Crystal, Symmetry, Case, Functional, Remark, Result, experiment
Al8Cu4Ca, I4/mmm, (310) surface, r2SCAN, -, surface energy 1.28 J/m², -
SrCu2Ge2, I4/mmm, (102) surface, r2SCAN, -, work function 3.24 eV, -
AlFe2Tm, Pmma, -, r2SCAN, -, density 7.63 g/cm³; energy above competing phases 2 meV/atom; states at Fermi level 0.50 per eV per atom, -
ScB12, Fm-3m, (100) surface, PBEsol, -, surface energy 2.70 J/m², -
cadmium metaniobate, Pbcn, -, r²SCAN+rVV10, -, shear modulus 57 GPa; Young's modulus 151 GPa, -
Al4CoLu2Si2, I4/mmm, "(001) surface, spin-unpolarized", r2SCAN, -, work function 2.89 eV, -
RuNi3V4Zr4, Pm, "(001) surface, slab: large", "BEEF-vdW, on RPBE's structures", -, adsorption energy of CO by BEEF-vdW -2.38 eV, -
Dy3NTe3, P2_1/c, -, r²SCAN+rVV10, -, mean electron effective mass 1.09 electron masses, -
GaGe2Sb, I-42d, interstitial H atom, r²SCAN+rVV10, -, binding energy of one added H atom -1.21 eV; volume that one added H atom takes up 2.5 Å³; change of the cell's net moment with one H atom added 0.00 μB, -
CdAgY2, P4/mmm, -, r2SCAN, -, bulk modulus 66 GPa, -
ZrLu2O5, C2/c, -, r2SCAN, -, formation energy -3.75 eV per atom, -
ZnCoAl4O8, F-43m, "neutral O vacancy, O-rich", r²SCAN+U, -, formation energy 6.43 eV, -
Cr4Al3GaMg4S16, P2/m, (10-1) surface, r2SCAN, -, surface energy 1.04 J/m², -
Y3Cu2, Cmmm, (101) surface, r2SCAN, -, surface energy 1.17 J/m², -
Hg3TeI4, Cc, -, r²SCAN+rVV10, -, density 6.56 g/cm³; energy above competing phases 17 meV/atom; cohesive energy 1.61 eV/atom, "Hg3TeI4 (cubic, F-43m): density 7.03 g/cm³ (experimental; cation-deficient cell Hg2.48Te0.8I3.2)"
CrB-type AlHf, Cmcm, temperature: 300, r2SCAN, "without scattering by electrons; metallic, and in good metals electrons carry most of the heat; the lattice part leaves out scattering by electrons, so may be too high", lattice thermal conductivity in its best direction at 300 K by the Boltzmann equation in r2SCAN 27.36 W/(m K); mean lattice thermal conductivity with one isotope of each element at 300 K by the Boltzmann equation in r2SCAN 19.29 W/(m K); lattice thermal conductivity along a at 300 K by the Boltzmann equation in r2SCAN 17.53 W/(m K); lattice thermal conductivity along b at 300 K by the Boltzmann equation in r2SCAN 11.38 W/(m K); lattice thermal conductivity along c at 300 K by the Boltzmann equation in r2SCAN 27.36 W/(m K), -